rocksalt MgO, defect pair of B replacing Mg and B replacing Mg, charge -1, spin 1/2, about C2v symmetry, nucleus: Mg with 6 O at 2.05 to 2.20 Å, 2.7 Å from the atom with the most spin, mean of 4 alike / PBEsol on HSE06 geometries (remark: the isotropic part lacks core polarization) / isotropic ²⁵Mg hyperfine coupling a: 0.62 MHz / axial ²⁵Mg hyperfine coupling b (A∥ = a + 2b): -0.12 MHz